First-principles data

| crystal | symmetry | system | method | remark | result |
|---|---|---|---|---|---|
| PbSrZr2O6 | P4/mmm | on the lattice of BaSrZr2O6 | HSE06@PBE | - | computed bandgap 4.43 eV |
| LaCoPtSi2 | I-4m2 | - | PBE | doubtful: it includes the strain energy of another functional's geometry | ΔEf -0.85 eV atom⁻¹ |